Computed values

Within PBEsol, RhCo5Ni (Cm) is found to have an electronic DOS in a window of about ±0.4 eV centered on the Fermi energy of 1.238 states/eV per atom, a near-E<sub>F</sub> spin polarization of -48.38 % and a largest atomic spin magnetic moment of 1.750 μ_B.

Within PBEsol, the Rh<sub>Co</sub> defect in MgLa<sub>2</sub>Co<sub>2</sub> (P4/mbm) (1/12 substitution) (remark: doubtful) is found to have an electronic DOS in a window of about ±0.4 eV centered on the Fermi energy of 1.151 states/eV per atom, a near-E<sub>F</sub> spin polarization of -3.63 %, a cell spin magnetic moment of 0.639 μ_B and a largest atomic spin magnetic moment of 0.571 μ_B.

Within rev-vdW-DF2, Pt<sub>3</sub>Al (P4/mbm) is found to have an electronic DOS in a window of about ±0.4 eV centered on the Fermi energy of 0.529 states/eV per atom.

The In<sub>Sn</sub> defect in Ag<sub>6</sub>SnSb (P4/mmm) (1/4 substitution) was studied in r2SCAN, where its electronic DOS in a window of about ±0.4 eV centered on the Fermi energy equals 0.279 states/eV per atom.

Y8TeSeS6 (Immm) was studied in r2SCAN, where its electronic DOS in a window of about ±0.4 eV centered on the Fermi energy equals 0.352 states/eV per atom and its enthalpy of mixing ΔH<sub>mix</sub> from the Cmmm end members Y<sub>4</sub>SeS<sub>3</sub> and Y<sub>4</sub>TeS<sub>3</sub> equals 2.068 meV per atom.

Within HSE06, SrCaMg<sub>8</sub>Ge<sub>6</sub> (I4/mmm) is found to have an electronic DOS in a window of about ±0.4 eV centered on the Fermi energy of 0.124 states/eV per atom.

Within GFN1-xTB (tight binding), the Ni<sub>Nb</sub> defect in 1T-NbSe<sub>2</sub> (P-3m1) (1/9 substitution) (remark: doubtful: it relaxed to a cell whose proportions differ from the given one's by over 8%) is found to have an electronic DOS in a window of about ±0.4 eV centered on the Fermi energy of 0.951 states/eV per atom.

The Pt<sub>Rh</sub> defect in cubic Laves phase LaRh<sub>2</sub> (1/16 substitution) was studied in r2SCAN (remark: doubtful), where its electronic DOS in a window of about ±0.4 eV centered on the Fermi energy equals 0.560 states/eV per atom.

A neutral Pd-on-Rh antisite in Sc4Rh2PdZn (R-3m) (32-atom cell) was studied in r2SCAN, where its electronic DOS in a window of about ±0.4 eV centered on the Fermi energy equals 0.560 states/eV per atom.

Within OFR2, the V<sub>In</sub><sup>×</sup> defect in Sc<sub>3</sub>InO (Pm-3m) (35 atoms per supercell) is found to have an electronic DOS in a window of about ±0.4 eV centered on the Fermi energy of 0.733 states/eV per atom.

Within HISS, the Ni<sub>Co</sub> defect in ScFeCo<sub>2</sub>C (P4/mmm) (1/12 substitution) is found to have an electronic DOS in a window of about ±0.4 eV centered on the Fermi energy of 0.145 states/eV per atom, a near-E<sub>F</sub> spin polarization of -6.18 %, a cell spin magnetic moment of 29.8 μ_B and a largest atomic spin magnetic moment of 2.561 μ_B.

Within LDA, Ca<sub>2</sub>Ag (I4/mcm) is found to have an electronic DOS in a window of about ±0.4 eV centered on the Fermi energy of 0.782 states/eV per atom.

Within HISS, the Al<sub>Co</sub> defect in CoSn<sub>2</sub> (I4/mcm) (1/8 substitution) is found to have an electronic DOS in a window of about ±0.4 eV centered on the Fermi energy of 0.352 states/eV per atom.

The Ca<sub>Eu</sub> defect in CsEuF<sub>3</sub> (Pm-3m) (1/8 substitution) was studied in HSE06, where its electronic DOS in a window of about ±0.4 eV centered on the Fermi energy equals 0.001 states/eV per atom, its cell spin magnetic moment equals 49 μ_B and its largest atomic spin magnetic moment equals 6.830 μ_B.

The Pb<sub>As</sub> defect in Pd<sub>7</sub>CuAs<sub>2</sub> (I4/mmm) (1/6 substitution) was studied in AM05, where its electronic DOS in a window of about ±0.4 eV centered on the Fermi energy equals 0.488 states/eV per atom.

The Ga<sub>Al</sub> defect (site 1 of 3) in Sr<sub>4</sub>CaAl<sub>9</sub> (R-3m) (Ga doping level: 3.7%) was studied in optB88-vdW, where its electronic DOS in a window of about ±0.4 eV centered on the Fermi energy equals 0.449 states/eV per atom.